We ran HSE06 on r2SCAN geometries on an In atom (with a share of the trapped electrons; neighbours O at 2.12, 2.12 and 2.14 Å; nearest metal Ga at 2.69 Å; 2.64 Å from the defect) at interstitial H (charge -1; as a hydroxyl; nearest metals In at 2.6 Å, In at 2.6 Å, In at 2.8 Å, In at 2.9 Å and Zn at 2.9 Å) in amorphous 10:1:1 indium-gallium-zinc oxide (remark: such values missed their lab check, which had only other elements; a learned potential made the glass; metals trap two of the electrons, and in HSE06 such forms are almost never as stable as charge +1; includes a lasting rearrangement of the glass) and found that its quadrupole coupling C_Q of ¹¹⁵In is 262 MHz and its field-gradient asymmetry η is 0.70. We ran PBEsol at r2SCAN's lattice on a nearest-neighbor P_{N}–N_{i} pair in GaN (defect charge 0, Cs point symmetry) and found that its bond length N-P (at the defect) is 1.633 Å. When substitutional W on the Ru sublattice at the Σ7 (321)/[-111] STGB in CsCl-type RuAl (A = 1.00 nm² per solute) is calculated with RPBE (remark: not checked against measurements), the Rice-Wang change in the work of separation per solute atom (negative if embrittling) (solute at its most stable site on either fracture surface) is -0.26 eV. We ran a mean-field microkinetic model on r2SCAN+rVV10//rev-vdW-DF2 (worse than guessing on published processes) on thermal ALD of Cu on Cu(111) from Cu(P(CH3)3)(acac), then chd (doses: 10 Pa for 2 s then 100 Pa for 10 s, with 5 s purges, acac: acetylacetonate, chd: 1,3-cyclohexadiene) (remark: this model missed its lab check; the model has no sink for the precursor's carbon, so any that stays limits growth; unlimited, CVD-like growth from an endless supply of gas) and found that its net Cu growth per cycle (100 °C) is 29000 atoms/nm². When an O atom (bonded to 2 In and 1 Ga; 3.86 Å from the defect) at an O vacancy (charge +2; the missing O was bonded to 1 In and 3 Ga; nearest metals Ga at 2.2 Å, Ga at 2.3 Å, Ga at 2.3 Å, In at 2.7 Å and Ga at 3.0 Å) in amorphous In-Ga-O with In:Ga = 1:1 is calculated with r²SCAN (remark: such values missed their lab check; a learned potential made the glass), the quadrupole coupling C_Q of ¹⁷O is 4.77 MHz and the field-gradient asymmetry η is 0.48. We ran optB88-vdW//rev-vdW-DF2 on the reaction Ti(CH3)2(Cp)* → Ti(CH3)2* + (Cp)* on Si-terminated TiSi(210) (axes b < c < a) (remark: the same calculation in rev-vdW-DF2 missed its lab check; DFT didn't follow the whole path) and found that its activation barrier from the adsorbed reactant is 1.20 eV. When the polar Pca2₁ phase of HfO2 with 12.5 cat.% Ti ((001) film, 0% biaxial strain, Hf28Ti4O64 SQS cell, homogeneous polarization switching via the tetragonal phase) is calculated with r2SCAN+rVV10, the volume per cation site (at the transition state) is 32.65 Å³ and the calculated band gap (at the transition state) is 3.5 eV. We ran r²SCAN on F on O's site next to N on O's site in cubic Sc2O3 [Ia-3] (in its lowest form at each charge) (remark: the supercell may bias an open shell's anisotropy; not checked against measurements) and found that its lowest principal value of the elastic dipole (positive if it expands the crystal) (charge +1, Fermi level at the valence band top) is 2.5 eV, its middle principal value of the elastic dipole (positive if it expands the crystal) (charge +1, Fermi level at the valence band top) is 3.7 eV and its highest principal value of the elastic dipole (positive if it expands the crystal) (charge +1, Fermi level at the valence band top) is 5.9 eV. When Ge(100)-(2×1), with one H on each dimer atom, after adsorbing 18.8 O per nm² (1.28 nm² cell) is calculated with r2SCAN+rVV10 (remark: a rebuilt layer, which a real surface needn't reach), the mean Bader charge (added O bonded to 2 Ge) is -1.29 e and the mean O-Ge bond length (added O bonded to 2 Ge) is 1.757 Å. When an added Cl atom (bonded to 1 Si at 2.04 Å; 0.5 Å into the amorphous SiO2 from the interface) at a regular Si-Si bond with added Cl (charge 0; spin moment 1 μB; 1.0 Å into the Si from the interface) in a stack of SiO2 on Si(001) (model 2) is calculated with PBEsol ΔSCF on HSE06 geometries (remark: atoms' shifts narrowly missed their lab check; one small model of the interface; the mean of any spin-split line; the named bond stays whole, and another breaks), the core-level Cl 2p3/2 binding energy (from the valence band maximum of Si, calibrated to one measured line) is 199.13 eV. We ran r2SCAN+rVV10 on a supported Ta cluster (2 atoms) on clean TiO2(110) in the rutile structure (most stable of the structures adsorbed flat) (remark: depends on the slab's thickness) and found that its shortest Ta-Ta distance within the cluster is 3.03 Å, its shortest distance to a surface O atom is 1.93 Å, its net Bader charge on the cluster is 3.14 e, its net Hirshfeld spin moment on the cluster is 0.0 μB and its adhesion energy against the free cluster frozen in this shape (positive if bound) is 10.78 eV. We ran r²SCAN on Os_{V} in AlCV2 [P63/mmc, No. 194] and found that its magnetic moment of Os is 0 μB, its relaxation volume is 1.2 Å³, its shortest Os-C distance is 2.09 Å and its shortest Os-Al distance is 2.65 Å. When a regular Si atom (as a self-trapping site) near the interface of HfO2/nitrided SiO2 on Si(001) (1.2 Å into the amorphous SiO2 from interface 2, the first interface of SiO2 with HfO2, at a site bonded to 4 O) is calculated with HISS (remark: one site in one model; shallow levels aren't counted), the stable charge across the gap of Si is 0.00 e. When In on Al's site in RhAl [Pm-3m] is calculated with RPBE on r2SCAN geometries (remark: not checked against measurements), the solution energy (against bulk In and bulk Al) is 1.99 eV. When Ge–O bond cleavage in Ge(OH)-OGeOH (a cluster model of GeO) by HCl in aqueous solution (3 additional explicit water molecules, 1 M preassociated etchant, associative pathway) is calculated with LC-ωPBE-D3(BJ)/SMD//B3LYP-D4 (remark: this method missed its lab check), the Gibbs energy barrier at 25 °C (largest rise from the reactants or any minimum reached first) is 25.6 kJ/mol and the log10 of the Eyring rate per bond in s⁻¹ (25 °C, 1 mol/L of preassociated etchant) is 8.3. We ran r2SCAN+rVV10 on the reaction WF6 → WF5* + F* (dissociative adsorption) on adsorbate-free α-quartz SiO2(0001) slab capped by siloxane linkages (simulation box cross-sectional area: 1.44 nm2) (remark: this method missed its lab check on barriers; may be largely strain) and found that its activation barrier (from the adsorbed state) is 2.54 eV, its transition-state energy (relative to the separated reactants) is 2.26 eV and its overall barrier (largest rise from any state to a later one) is 2.54 eV. We ran rev-vdW-DF2//r2SCAN+rVV10 on the etch step (*N)2(*NH)Ge(NH2) + HCl(g) → (*N)2(*NH)GeCl + NH3(g) (HCl replacing NH2; Ge in place of the reacting Si atom) on β-Si3N4(0001) surface with 6.0 NH2 groups and 6.0 NH groups per nm² (simulation box with 1.50 nm² in-plane area) (remark: r2SCAN+rVV10 missed its lab check on barriers; a higher saddle may lie on the way; the saddle covers only a later part of the step; the saddle covers only part of the step) and found that its reverse barrier (from the adsorbed products) is 1.07 eV. When gaseous SnCl3(NEt2) (name: trichloro(diethylamido)tin) is calculated with G0W0@ωB97X-D3(BJ)//ωB97X-D3(BJ) (remark: not checked against measurements), the binding energy of occupied level 14 (counted from the highest, with levels of like energy grouped) is 17.2 eV, the binding energy of occupied level 15 (counted from the highest, with levels of like energy grouped) is 19.9 eV, the binding energy of occupied level 16 (counted from the highest, with levels of like energy grouped) is 21.1 eV, the binding energy of occupied level 17 (counted from the highest, with levels of like energy grouped) is 23.4 eV, the binding energy of occupied level 18 (counted from the highest, with levels of like energy grouped) is 24.8 eV and the binding energy of occupied level 19 (counted from the highest, with levels of like energy grouped) is 24.9 eV. We ran r²SCAN on a Zn atom (bonded to 4 O; 3.80 Å from the defect) at an O vacancy holding one H (charge +1; as H on metal; the missing O was bonded to 1 In and 3 Zn; nearest metals In at 1.8 Å, Zn at 2.1 Å, Zn at 2.3 Å, Zn at 3.1 Å and Zn at 3.3 Å) in amorphous In-Zn-O with In:Zn = 1:1 (remark: such values missed their lab check; a learned potential made the glass; includes a lasting rearrangement of the glass) and found that its quadrupole coupling C_Q of ⁶⁷Zn is 34.9 MHz and its field-gradient asymmetry η is 0.27. We ran transition-state theory on r2SCAN+rVV10 on an Ag monomer at a close-packed step on Pt(100) (remark: this method missed its lab check on barriers; the program warned about an electronic state) and found that its rate per path of hopping on the terrace (25 °C) is 1400 s⁻¹, its rate per path of hopping on the terrace (100 °C) is 99000 s⁻¹, its rate per path of hopping on the terrace (250 °C) is 1.3e+07 s⁻¹ and its rate per path of hopping on the terrace (400 °C) is 1.9e+08 s⁻¹. We ran harmonic transition-state theory on RPBE//rev-vdW-DF2 on CHCC* dissociation to CCC* + H* on the (110) face of Al-terminated D0₂₃ (ZrAl3-type) ZrAl3 and found that its log10 of the forward rate constant in s⁻¹ (200 °C) is 1.5, its log10 of the forward rate constant in s⁻¹ (300 °C) is 3.5, its log10 of the forward rate constant in s⁻¹ (400 °C) is 5.0 and its log10 of the backward rate constant in s⁻¹ (300 °C, per site at unit coverages) is 1.8. When interstitial Mo in 4H-SiC [P63mc] (4H polytype, charge +1, spin 1/2, about C3v symmetry, nucleus: Si with 4 C at 1.88 to 1.89 Å, 3.67 Å from the atom with the most spin, mean of 3 alike) is calculated with HSE06 (remark: the isotropic part lacks core polarization), the principal ²⁹Si hyperfine value (smallest in size) is -8.73 MHz, the principal ²⁹Si hyperfine value (middle in size) is -8.90 MHz and the principal ²⁹Si hyperfine value (largest in size) is -12.4 MHz. We ran HSE06 on interstitial H (charge 0; as H on metal; nearest metals In at 2.1 Å, Ga at 2.7 Å, In at 2.8 Å, In at 3.2 Å and Ga at 3.2 Å) in amorphous In-Ga-O with In:Ga = 2:1 (remark: not checked against measurements; a learned potential made the glass; the structure isn't a minimum in HSE06) and found that its energy relative to the mean of the two neighbouring charge states (positive if this form is never stable, counting only the hydride at -1) is 2.71 eV. When an O atom (bonded to 2 Ga and 1 Zn; 3.07 Å from the defect) at an O vacancy with one H 2.1 Å away (charge -1; as H on metal; the missing O was bonded to 3 Ga; the metals nearest to the vacant site are Ga at 1.5 Å, Ga at 1.7 Å, Ga at 2.5 Å, Ga at 3.5 Å and Zn at 3.5 Å) in amorphous Ga-Zn oxide (Ga:Zn = 5:1) is calculated with r²SCAN (remark: such values missed their lab check; a learned potential made the glass; metals trap two of the electrons), the quadrupole coupling C_Q of ¹⁷O is 4.99 MHz and the field-gradient asymmetry η is 0.12. When the ligand transfer F* + SiBr4 → Br* + SiFBr3, which hands Br to a top Hf atom (originally bonded to 5 F and 3 O) on F-covered monoclinic HfO2(-111), 18.3 F atoms/nm² (periodic surface cell, 1.31 nm² in area) is calculated with r2SCAN+rVV10 (remark: the starting site has a lower form; the surface is metastable, as it has a lower form), the Br-Hf distance at the transition state (a bond that the reaction forms) is 2.81 Å, the Si-F distance at the transition state (a bond that the reaction forms) is 1.83 Å, the Si-Br distance at the transition state (a bond that the reaction breaks) is 2.55 Å, the F-Hf distance at the transition state (a bond that the reaction breaks, shorter of two) is 2.13 Å, the F-Hf distance at the transition state (a bond that the reaction breaks, longer of two) is 3.47 Å and the lower bound on the transition state's imaginary frequency is 26 cm-1. When the reaction Hf(N(CH3)2)3(NH3)* → Hf(N(CH3)2)3(NH2)* + H* on Hf/N-terminated HfN(100) is calculated with rev-vdW-DF2 (remark: this method puts whole depositions too far uphill), the reaction energy (each species adsorbed separately) is -1.81 eV. We ran ωB97M-V//ωB97X-D3(BJ) on the homogeneous gas-phase protolytic reaction between SnCl3F and HF producing SnCl2F2 and HCl (remark: this method missed its lab check on activation energies) and found that its activation enthalpy at 298 K (from separated reactants, singlet path) is 51.8 kJ/mol. When a nearest-neighbor Ge_{C}–N_{C} pair in diamond (C) (energetically preferred configuration in each charge state) is calculated with r²SCAN, the transition level above valence band (+1/0) is 2.94 eV, the pressure coefficient of the transition level's height above the valence band (+1/0) is 11 meV/GPa and the pressure coefficient of the transition level's depth below the conduction band (+1/0) is -6 meV/GPa. When the reaction Zn-O + HF → Zn-F + H-O of one molecule with one Zn-O bond in amorphous ZnSnO3 (at one 1.99 Å bond picked as typical, with the attacked Zn bonded to 4 O, and the leaving O to 4 Zn at angles of 90°, 109° and 113° to the bond, before the molecule comes) is calculated with r2SCAN+rVV10 (remark: a learned potential made the glass), the Bader charge of the attacked Zn is 1.31 e and the Bader charge of the leaving O is -1.25 e. When an ordered monolayer of the amine C8H19N (R-NH2 → RNH2*, R = octyl) on bare WC(0001), ending in W (molecular coverage 5.47 nm⁻², 2 per periodic cell) is calculated with optB88-vdW on rev-vdW-DF2 geometries (remark: not checked against measurements), the reaction energy per molecule (from the uncoated surface and the gas, negative if favourable) is -1.86 eV. We ran binary-encounter-Bethe (BEB) theory on G0W0 levels//ωB97X-D3(BJ) on gaseous Ta(OMe) (name: methoxotantalum) (remark: not checked against measurements) and found that its total electron-impact ionization cross section at 50 eV is 12.2 Å², its total electron-impact ionization cross section at 70 eV is 12.2 Å², its total electron-impact ionization cross section at 100 eV is 11.5 Å², its total electron-impact ionization cross section at 200 eV is 8.80 Å², its total electron-impact ionization cross section at 500 eV is 5.08 Å² and its total electron-impact ionization cross section at 1000 eV is 3.07 Å². We ran r2SCAN+rVV10 on one Si atom on a free-standing h-BN monolayer with a single-hexagon pore (six atoms removed), each of the 6 pore-edge atoms saturated by one H (position: landing site) and found that its distance from the sheet's mid-plane is 1.57 Å, its Bader charge of Si is 0.63 e, its magnetic moment in the PAW sphere of Si is 0.00 μB, its shortest distance from the guest Si to the sheet's N is 2.08 Å, its shortest distance from the guest Si to the sheet's B is 2.08 Å and its largest displacement of an atom of the sheet is 1.25 Å.